* CoAsS₆ (No. 173): DFT (PBE) theoretical E_g (direct) 1.31 eV
* sulvanite-type copper tantalum sulfide: HSE06 hybrid DFT theoretical E_g (direct) 3.44 eV
* Be₄ReN₅ (No. 4): HSE06 hybrid DFT theoretical E_g (direct) 2.72 eV
* LiHfBiO (No. 129): HSE06 hybrid DFT theoretical E_g (direct) 0.90 eV, ρ_calc 9.86 g/cc, formation energy ΔE_cp relative to the most competing phases 154 meV/atom
* pyrochlore Lu₂V₂O₇ (No. 227): r²SCAN+U theoretical E_g (direct) 0.87 eV
* tungsten difluoride dioxide (No. 26): HSE06+D3 theoretical E_g (direct) 4.94 eV, ρ_calc 4.47 g/cc, formation energy ΔE_cp relative to the most competing phases 54 meV/atom
* barium antimonate (No. 162): HSE06 hybrid DFT theoretical E_g (direct) 5.01 eV, ρ_calc 5.58 g/cc, formation energy ΔE_cp relative to the most competing phases -181 meV/atom
* Al₂SnO₅ (No. 15): r2SCAN meta-GGA theoretical E_g (direct) 4.15 eV
* As3NS3 (R3m): r²SCAN+D4 theoretical E_g (direct) 1.50 eV
* TlLuTeSe (No. 11): HSE06 hybrid DFT theoretical E_g (direct) 1.99 eV
* Be₂(BO₃)Br (No. 167): r2SCAN meta-GGA theoretical E_g (direct) 5.59 eV
* titanium difluoride (No. 136): r²SCAN+U theoretical E_g (direct) 1.71 eV